Calculated properties

1. SiHI adsorbed on Ni/Si-terminated NiSi(111): optB88-vdW//rev-vdW-DF2 (remark: the same calculation in rev-vdW-DF2 missed its lab check) formation energy w.r.t. SiH4(g) + HI(g) + H2(g) -1.76 eV
2. gas-phase dissociation SiF3(OMe)⁻ → SiF3 + OCH3⁻: ωB97M-V//ωB97X-D3(BJ) (remark: not checked against measurements; the ion is at best metastable) E_diss at 0 K 3.16 eV
3. titanium monosilicide (Pnma, orthorhombic), off-center P on the Ti site: r2SCAN meta-GGA relaxation volume in a 192-site supercell 5.0 Å3, d_min(defect–Si) 2.28 Å, Δr(P), displacement of the defect atom from the site centre 0.92 Å, net atomic charge of the P defect atom from Bader analysis -1.32 e
4. solute Ti atom at the [001] symmetric tilt CSL boundary Σ17(410) in fcc Cu, Cu-site substitution, d = 2.2 Å from the GB plane, GB area per solute 0.79 nm²: r2SCAN meta-GGA (remark: this method missed its lab check) segregation energy from substitutional solution in bulk copper (negative when the solute is bound) -0.11 eV